Calculated properties

CuGaLaZn2 (space group Imm2) by r2SCAN => single-crystal elastic constant C11 141 GPa, single-crystal elastic constant C12 30.5 GPa, single-crystal elastic constant C13 72.7 GPa, single-crystal elastic constant C22 143 GPa, single-crystal elastic constant C23 74.1 GPa, single-crystal elastic constant C33 105 GPa
La2PPt3 (space group Fmmm) by r2SCAN => bulk modulus K 120 GPa
Cl12Tl5V3 (space group P-62m) by r2SCAN+U+rVV10 => minimum V–Cl interatomic distance 2.43 Å, minimum Tl–Cl interatomic distance 3.13 Å
Sr2ZnMoN4 (space group Pmmn) by r2SCAN => per-atom electron population of the occupied Zn(3d) states 9.9, mean energy of the filled zinc 3d states measured from the valence band edge -5.94 eV, per-atom electron population of the occupied Mo(4d) states 3.9, mean energy of the filled molybdenum 4d states measured from the valence band edge -3.55 eV, per-atom electron population of the occupied N(2p) states 4.4, mean energy of the filled nitrogen 2p states measured from the valence band edge -2.10 eV